{"formula": "low-cristobalite SiO2(101) (single-silanol coverage: 4.9 nm⁻²)", "case": "band of the Si-O stretch of OH bonded to Si (mixed with the bend of OH bonded to Si; motion of the slab's own bonds; 8 modes per cell) at the reacting site before the step In-O-H* + HfCl4 → In-O-HfCl3* + HCl (earlier: InMe3 binds at O-H and loses Me as CH4, then H2O replaces the grafted group's Me with OH, releasing CH4 (twice)), 1.6 nm² cell", "xc": "PBEsol", "remark": "not checked against measurements", "absolute IR intensity A per cell (E-field perpendicular to the surface) [km/mol]": 410}